When amorphous 29.9In2O3·45.5ZnO·24.7WO3 is calculated with r²SCAN+rVV10 (remark: a learned potential made the glass), the density is 6.651 g/cm³, the Young's modulus is 86.0 GPa, the mean coordination of the cations is 5.11, the mean bond length is 2.050 Å and the formation energy is -1.86 eV/atom. When amorphous 74HfO2·18SiO2·8MgO is calculated with r²SCAN+rVV10 (remark: a learned potential made the glass), the density is 7.716 g/cm³, the Young's modulus is 129 GPa, the mean coordination of the cations is 5.76, the mean bond length is 2.041 Å and the formation energy is -3.52 eV/atom. We ran DFT-r2SCAN on amorphous 56.5Ta2O5·17.4Al2O3·26.1HfO2 (remark: a learned potential made the glass) and found that its static dielectric constant is 14.8. When amorphous 37.9Al2O3·57.1SiO2·5La2O3 is calculated with DFT-HSE06 (remark: a learned potential made the glass), the theoretical gap with tail states is 5.40 eV. When amorphous As22Se57S21 is calculated with r²SCAN+rVV10 (remark: a learned potential made the glass), the density is 3.856 g/cm³, the Young's modulus is 12.5 GPa, the mean coordination is 2.22, the mean bond length is 2.345 Å and the formation energy is 0.0262 eV/atom. When amorphous Ge11Si6Sb17Te66 is calculated with r²SCAN with HSE06's shift (remark: a learned potential made the glass), the refractive index at 1550 nm is 4.421. When amorphous 43.9Y2O3·56.1ZrO2 is calculated with r²SCAN+rVV10 (remark: a learned potential made the glass), the density is 5.221 g/cm³, the Young's modulus is 122 GPa, the mean coordination of the cations is 6.27, the mean bond length is 2.226 Å and the formation energy is -3.77 eV/atom. We ran r²SCAN+rVV10 on amorphous Ta51Ti36Si13 oxide (remark: a learned potential made the glass) and found that its density is 5.841 g/cm³, its Young's modulus is 102 GPa, its mean coordination of the cations is 5.39, its mean bond length is 1.908 Å and its formation energy is -3.10 eV/atom. When amorphous 52TiO2·25BaO·15ZrO2·8HfO2 is calculated with r²SCAN+rVV10 (remark: a learned potential made the glass), the density is 4.970 g/cm³, the Young's modulus is 88.0 GPa, the mean coordination of the cations is 6.31, the mean bond length is 2.258 Å and the formation energy is -3.45 eV/atom. We ran DFT-r2SCAN on amorphous Ge40Te27S33 (remark: a learned potential made the glass) and found that its static dielectric constant is 14.1. When amorphous 87Al2O3·13La2O3 is calculated with r²SCAN+rVV10 (remark: a learned potential made the glass), the density is 3.699 g/cm³, the Young's modulus is 129 GPa, the mean coordination of the cations is 4.83, the mean bond length is 1.937 Å and the formation energy is -3.30 eV/atom. We ran r²SCAN+rVV10 on amorphous 8.7Ga2O3·17.4SiO2·73.9TeO2 (remark: a learned potential made the glass) and found that its density is 5.043 g/cm³, its Young's modulus is 50.9 GPa, its mean coordination of the cations is 4.12, its mean bond length is 1.895 Å and its formation energy is -1.51 eV/atom. We ran r²SCAN with HSE06's shift on amorphous Si78H22 (at.%, density 2.319 g/cm³) (remark: a learned potential made the glass; this method failed a lab check: refractive index) and found that its refractive index at 633 nm is 4.103. We ran r²SCAN with HSE06's shift on amorphous 52.9SiO2·25.7Al2O3·21.3Y2O3 (remark: a learned potential made the glass) and found that its theoretical Tauc gap is 6.30 eV and its refractive index at 633 nm is 1.701. When amorphous La0.88Si0.12O0.88N0.453 is calculated with DFT-r2SCAN (remark: a learned potential made the glass), the static dielectric constant is 28.7. We ran DFT-r2SCAN on amorphous 49.4ZrO2·12.4La2O3·22.5SiO2·15.7HfO2 (remark: a learned potential made the glass) and found that its static dielectric constant is 19.2. When amorphous 37.7SnO2·18.2In2O3·32.5ZrO2·11.7Ga2O3 is calculated with DFT-r2SCAN (remark: a learned potential made the glass), the static dielectric constant is 15.7. When amorphous 89HfO2·4.7Ta2O5·6.3SiO2 is calculated with r²SCAN with HSE06's shift (remark: a learned potential made the glass), the theoretical Tauc gap is 5.21 eV and the refractive index at 633 nm is 2.073. We ran r²SCAN with HSE06's shift on amorphous Si45C39N16 (density 2.355 g/cm³) (remark: a learned potential made the glass; this method failed a lab check: refractive index) and found that its refractive index at 633 nm is 2.493. We ran r²SCAN with HSE06's shift on amorphous Ga39In39Zn22 oxide (remark: a learned potential made the glass) and found that its refractive index at 633 nm is 2.020. We ran DFT-r2SCAN on amorphous Si27C24N5H44 (at.%, density 2.142 g/cm³) (remark: a learned potential made the glass) and found that its static dielectric constant is 6.58. When amorphous 47HfO2·31SiO2·13ZrO2·9MgO is calculated with DFT-r2SCAN (remark: a learned potential made the glass), the static dielectric constant is 14.3. We ran r²SCAN+rVV10 on amorphous 63HfO2·30.1Al2O3·6.8Ta2O5 (remark: a learned potential made the glass) and found that its density is 6.997 g/cm³, its Young's modulus is 139 GPa, its mean coordination of the cations is 5.52, its mean bond length is 1.983 Å and its formation energy is -3.43 eV/atom. When amorphous Hf59Si22Al19 oxynitride with 26% N is calculated with r²SCAN+rVV10 (remark: a learned potential made the glass), the density is 7.284 g/cm³, the Young's modulus is 152 GPa, the mean coordination of the cations is 5.38, the mean bond length is 2.008 Å and the formation energy is -2.91 eV/atom. When amorphous Fe69W8Ta7P16 is calculated with DFT-r2SCAN (remark: a learned potential made the glass), the density is 9.391 g/cm³, the mean coordination is 12.3, the mean bond length is 2.613 Å and the formation energy is -0.0347 eV/atom. We ran r²SCAN with HSE06's shift on amorphous Zn76Ga24 oxide (remark: a learned potential made the glass) and found that its refractive index at 633 nm is 2.002. When amorphous In12Ge30S58 is calculated with DFT-r2SCAN (remark: a learned potential made the glass), the static dielectric constant is 13.9. We ran DFT-r2SCAN on amorphous Ni47Fe33B20 (remark: a learned potential made the glass) and found that its density is 7.906 g/cm³, its mean coordination is 11.9, its mean bond length is 2.420 Å and its formation energy is -0.0289 eV/atom. We ran DFT-r2SCAN on amorphous Ge25Sb8Te17Se50 (remark: a learned potential made the glass) and found that its static dielectric constant is 13.9. When amorphous 80.2SiO2·19.8B2O3 is calculated with r²SCAN with HSE06's shift (remark: a learned potential made the glass), the theoretical Tauc gap is 8.30 eV and the refractive index at 633 nm is 1.458. When amorphous As39S61 is calculated with r²SCAN+rVV10 (remark: a learned potential made the glass), the density is 3.074 g/cm³, the Young's modulus is 13.9 GPa, the mean coordination is 2.39, the mean bond length is 2.279 Å and the formation energy is -0.0682 eV/atom. When amorphous Sb34Te58S8 is calculated with r²SCAN with HSE06's shift (remark: a learned potential made the glass), the refractive index at 1550 nm is 4.812.